Computed values

| Formula | Symmetry | System | Functional | Result |
|---|---|---|---|---|
| Cd3HgSe4 | Pmc21 | neutral Hg interstitial, 32-atom cell | HSE06 | calculated widest gap near the Fermi level 0.733 eV; calculated gap between filled and empty levels 0.733 eV |
| Li2MnTeO6 | C2 | neutral H interstitial, 30-atom cell | HSE06 | calculated widest gap near the Fermi level 3.147 eV; calculated gap between filled and empty levels 3.147 eV; net spin moment of the cell 10 μB; largest spin moment on one atom 3.439 μB |